Crystal, Symmetry, Case, experimental value, Functional, Remark, E_form [eV atom⁻¹]
Hf₆PdGa₂, "P-62m, No. 189", -, -, mBEEF, -, -0.45
Ti3ZrBi2P2, P-3m1, P3m1 order with 4% unlike pairs, -, r²SCAN-L, doubtful: it includes the strain energy of another functional's geometry, -0.83
ordered Ba₁.₅Ca₀.₅Ag₂SeTeF₂, "I4mm, No. 107", -, -, PBEsol+D3(BJ), doubtful: it includes the strain energy of another functional's geometry, -2.08
KAgZnO₂, "C2/m, No. 12", -, -, GAM, doubtful: it includes the strain energy of another functional's geometry, -0.73
CrIr₂Te₄, "C2/m, No. 12", -, -, WC, doubtful: it includes the strain energy of another functional's geometry, -0.17
W₂IrRh₃Al₂, "Cmmm, No. 65", -, -, PBEsol, -, -0.63
Hg₆S₂SeTe₃, "Pmmm, No. 47", -, -, r2SCAN, -, -0.03
In2NbVO8, P2, -, -, LAK, -, -2.45
Fe₂As₂N₃Br₃, "P1, No. 1", -, -, r2SCAN, doubtful: it includes the strain energy of another functional's geometry, 0.00
TlInF6, R-3, -, -, PBEsol, -, -2.14
Zr8NiPdGa2, P422, -, -, MACE-MPA-0 (machine-learned potential), -, -0.42
ruthenium monosilicide, "P4/nmm, No. 129", -, RuSi (phase not stated): formation enthalpy = -84.098 kJ/mol, TM, -, -0.60
WRh₄Al₃, "I4/mmm, No. 139", -, -, r²SCAN-L, doubtful: it includes the strain energy of another functional's geometry, -0.64
SrRhNiBiSb, "P4/nmm, No. 129", -, -, r2SCAN, -, -0.57
La₃PtPd₈, "R-3m, No. 166", -, -, AM05, doubtful: it includes the strain energy of another functional's geometry, -0.74
Pd₄NiCuSn₂, "Pmmm, No. 47", -, -, MS1, doubtful: it includes the strain energy of another functional's geometry, -0.40
Ba₂MgMoO₆, "Fm-3m, No. 225", -, -, HSE06, -, -2.72
NiAgPd₂In₂, "P3m1, No. 156", -, -, MACE-MPA-0 (machine-learned potential), -, -0.30
Cd₃SnSe₄, "I-42m, No. 121", -, -, PET-OMat-S (machine-learned potential), -, -0.50
TaPd₂In, "P4/mmm, No. 123", -, -, AM05, doubtful: it includes the strain energy of another functional's geometry, -0.30
MnCo₂Tl₃, "P4/mmm, No. 123", -, -, MS-B86bl, doubtful: it includes the strain energy of another functional's geometry, 0.52
Ni₆Cu₂SnPb₁₁, "Pm, No. 6", -, -, r²SCAN+rVV10, -, 0.10
PdNi2InSb, P3m1, -, -, PBEsol, -, -0.27
ZrNi₂P₂, "I4/mmm, No. 139", -, -, MS-PBEl, -, -0.85